Calculated properties

- Ag2CdSiS2Se2 (space group Fmm2, No. 42): optPBE-vdW theoretical minimum direct energy gap 0.687 eV
- RbLiPbCl6 (space group P312): DFT-LDA theoretical minimum direct energy gap 1.717 eV
- Li2PbGeS3Se (space group Cm, No. 8): HSE theoretical minimum direct energy gap 3.067 eV
- MgSO4 (magnesium sulfate) (space group I-4, No. 82): HSEsol theoretical minimum direct energy gap 7.440 eV